At the r2SCAN level, Hg_{Ga} (next to 4 Co and 4 Fe) in Co3FeGa4 (P4/mmm) (1 in 16) shows a density of electronic states g(E) within roughly 0.4 eV on either side of the Fermi level of 0.526 states/eV per atom, a DOS spin polarization near EF of -12.17 %, a total magnetic moment per cell of 17.24 μB and a largest on-site spin moment of 2.774 μB.
At the MS1 level, O substituting for P in Zr5Pb3P (P63/mcm) (1 in 4) shows a density of electronic states g(E) within roughly 0.4 eV on either side of the Fermi level of 0.525 states/eV per atom.
At the PBEsol level, V_{Co}⁰ in Al3Co2Nb (P4/mmm) (24-atom cell) shows a density of electronic states g(E) within roughly 0.4 eV on either side of the Fermi level of 0.531 states/eV per atom.
At the OFR2 level, C2GaNb4P (P-6m2) shows a density of electronic states g(E) within roughly 0.4 eV on either side of the Fermi level of 0.386 states/eV per atom.
At the r2SCAN level, Ca_{La}⁰ in Al7CaCu2La2 (C2/m) (36-atom cell) shows a density of electronic states g(E) within roughly 0.4 eV on either side of the Fermi level of 0.391 states/eV per atom.
According to LDA, a neutral Cd interstitial in CdSnS2 (P4/mmm) (32-atom cell) has a density of electronic states g(E) within roughly 0.4 eV on either side of the Fermi level of 0.200 states/eV per atom.
At the r2SCAN+SOC level, V_{Pt}⁰ in AgGa2Pt2 (P4/mbm) (30-atom cell) shows a density of electronic states g(E) within roughly 0.4 eV on either side of the Fermi level of 0.244 states/eV per atom.
At the r2SCAN level, Co_{Pt}⁰ in CoIr2Pt (R3m) (36-atom cell) shows a density of electronic states g(E) within roughly 0.4 eV on either side of the Fermi level of 1.058 states/eV per atom, a DOS spin polarization near EF of -19.48 %, a total magnetic moment per cell of 21.46 μB and a largest on-site spin moment of 2.189 μB.
At the r2SCAN level, Nb substituting for Sb (site 1 of 2) in Sc4Sb3Se (Cmmm) (1 in 12) shows a density of electronic states g(E) within roughly 0.4 eV on either side of the Fermi level of 0.370 states/eV per atom.
At the r2SCAN level, Ti2RuAu (P4/mmm) shows a density of electronic states g(E) within roughly 0.4 eV on either side of the Fermi level of 0.908 states/eV per atom.
At the PBEsol level, Lu_{Y} in CaCu5-type Fe5Y (P6/mmm) (1 in 6) shows a density of electronic states g(E) within roughly 0.4 eV on either side of the Fermi level of 0.985 states/eV per atom, a DOS spin polarization near EF of 1.30 %, a total magnetic moment per cell of 53.54 μB and a largest on-site spin moment of 2.017 μB.
According to HSE06, Zn substituting for Cu (5-fold site) in LaCu2SnSb (Cmme) (1 in 12) has a density of electronic states g(E) within roughly 0.4 eV on either side of the Fermi level of 0.176 states/eV per atom.
According to r2SCAN+D3(BJ)-ATM, H_{i}⁰ in IrOTi3 (I4/mcm) (30-atom cell) has a density of electronic states g(E) within roughly 0.4 eV on either side of the Fermi level of 0.745 states/eV per atom.
At the r2SCAN level, a neutral O interstitial in ZnV2O4 (P3m1) (42-atom cell) shows a density of electronic states g(E) within roughly 0.4 eV on either side of the Fermi level of 0.283 states/eV per atom, a DOS spin polarization near EF of 94.26 %, a total magnetic moment per cell of 22 μB and a largest on-site spin moment of 1.676 μB.
According to r2SCAN+rVV10, C_{i}⁰ in Fe3Ga3Mn2 (Pmmm) (32-atom cell) has a density of electronic states g(E) within roughly 0.4 eV on either side of the Fermi level of 0.553 states/eV per atom, a DOS spin polarization near EF of -24.62 % and a largest on-site spin moment of 3.150 μB.
According to r2SCAN, Sr_{Rh}⁰ in Ga2NiRhSr (I-4m2) (25-atom cell) has a density of electronic states g(E) within roughly 0.4 eV on either side of the Fermi level of 0.528 states/eV per atom.